HSE06 run on A-lanthana, Pt_La (remark: this charge state isn't settled) finished: Pt–O nearest-neighbour bond length for charge +5 = 1.93 Å, Pt displacement from the ideal lattice site, charge state +5 = 0.50 Å
DD-RSH-CAM run on ferroelectric strontium bismuth tantalate, Pt_Sr finished: Pt–O nearest-neighbour bond length for charge +2 = 1.94 Å, Pt displacement from the ideal lattice site, charge state +2 = 0.82 Å, Pt–O nearest-neighbour bond length for charge 0 = 2.01 Å, Pt displacement from the ideal lattice site, charge state 0 = 1.79 Å, Pt–O nearest-neighbour bond length for charge -2 = 2.00 Å, Pt displacement from the ideal lattice site, charge state -2 = 1.82 Å
HSE06 run on magnesium aluminate spinel (#227), Pt_i (remark: the guest may have taken a host atom's site) finished: Pt–O nearest-neighbour bond length for charge +4 = 1.98 Å, Pt–Al nearest-neighbour bond length for charge -2 = 2.36 Å
HSE06 run on cubic scandia (#206), Pt_i (remark: the guest may have taken a host atom's site) finished: Pt–O nearest-neighbour bond length for charge -2 = 2.28 Å
HSE06 run on trigonal lithium niobate, Pt_Nb (remark: this charge state isn't settled) finished: Pt–O nearest-neighbour bond length for charge -2 = 2.01 Å, Pt displacement from the ideal lattice site, charge state -2 = 0.17 Å, Pt–O nearest-neighbour bond length for charge -3 = 2.00 Å, Pt displacement from the ideal lattice site, charge state -3 = 0.16 Å, Pt–O nearest-neighbour bond length for charge -5 = 1.99 Å, Pt displacement from the ideal lattice site, charge state -5 = 0.16 Å
DD-RSH-CAM run on cubic STO, Pt_Ti (remark: this charge state isn't settled) finished: Pt–O nearest-neighbour bond length for charge +4 = 1.90 Å, Pt displacement from the ideal lattice site, charge state +4 = 0.02 Å, Pt–O nearest-neighbour bond length for charge +1 = 1.93 Å, Pt displacement from the ideal lattice site, charge state +1 = 0.00 Å, Pt–O nearest-neighbour bond length for charge 0 = 1.98 Å, Pt displacement from the ideal lattice site, charge state 0 = 0.00 Å
r2SCAN run on tetragonal PTO (#99), Pt_i finished: Pt–O nearest-neighbour bond length for charge +2 = 2.01 Å